First-principles data

With DFT-PBEsol, we obtain for Na2YLaTe4 (P2/m) a density of 5.072 g/cm³, a mean nearest-neighbour distance of 3.127 Å, a unit-cell parameter a of 7.745 Å, a b-axis lattice constant of 4.472 Å, a c lattice constant of 7.849 Å and a lattice angle β of the conventional cell of 109.2 °.
Calculations on BaCuO6I (P-31m) with BEEF-vdW (remark: doubtful: it includes the strain energy of another functional's geometry) yield an energy difference ΔE with respect to the P312 ordered configuration of 317.9 meV atom⁻¹.
With DFT (r2SCAN), we obtain for Y3InN (Pm-3m) (on the lattice of Y3TiN) a mean nearest-neighbour distance of 2.610 Å and a ⟨d⟩ from the In site to its 12 NNs of 3.408 Å.
Calculations on CaPb2O5 (P-1) with SCAN yield a computed minimum direct energy gap of 0.867 eV.
Calculations on Ti2Co6B (Fm-3m) with WC yield a cell volume per atom of 11 Å3/atom.
With DFT-PBEsol, we obtain for Nb3MoC4 (I4/mmm) an elastic constant C33 of 721.9 GPa, an elastic constant C44 of 163.1 GPa, a Hill-averaged Poisson ratio of 0.240, a polycrystalline longitudinal elastic wave velocity vl of 8.630 km s⁻¹, a polycrystalline shear wave velocity of 5.045 km s⁻¹ and an elastic-constant Debye temperature TD of 753.7 K.
Calculations on NCl (Fm-3m) with DFT (LDA) (remark: doubtful: it includes the strain energy of another functional's geometry) yield a structural energy difference relative to the P-1 form of 2063 meV atom⁻¹.
Calculations on Nb3Te2 (I4/mmm) with DFT (LDA) yield a mean density of states in a window of roughly ±0.2 eV centred on EF of 0.492 states/eV per atom.